Calculated properties

OH-terminated amorphous SiO2 (4.1 OH nm⁻²), reaction [C5H9O2]* + MoCl5 → Cl* + [C5H9O2]MoCl4 at a full inhibitor layer of pivalic acid (bound by tBuCOOH + OH* → C5H9O2* + H2O; 2.8 per nm²), less one molecule per cell,, 1.45 nm² slab cell, gas phase at 10 Pa
functional: transition-state theory on HSE06-D3(BJ)//r2SCAN+rVV10
remark: not checked against measurements; a higher saddle may lie on the way; an unconfirmed saddle; one patch of a glass that a learned potential made; the slab has a lower form; with estimated vibrations
log10(r_net / s⁻¹) per site at 250 °C, competing reactions neglected: -13.2
log10(r_net / s⁻¹) per site at 400 °C, competing reactions neglected: -10.4
log10(r_net / s⁻¹) per site at 550 °C, competing reactions neglected: -8.5

a-InGaZnO4 (cooling rate 270 K/ps), O atom (neighbours Zn at 2.01 Å (which has 3 O), Ga at 2.02 Å (4 O), Zn at 2.08 Å (4 O), In at 2.19 Å (5 O); 2.51 Å from the defect) at an O vacancy holding one H (charge +1; as H on metal; the missing O was bonded to 1 In, 1 Ga and 1 Zn; nearest metals Ga at 1.8 Å, Zn at 1.9 Å, In at 2.2 Å, Zn at 3.2 Å and Ga at 3.2 Å)
functional: r2SCAN ΔSCF
remark: not checked against measurements; a learned potential made the glass; without the cell's charged background, about 0.2 eV higher per unit of positive charge
XPS chemical shift ΔE_b of the O 1s level relative to its mean in the defect-free film: -0.08 eV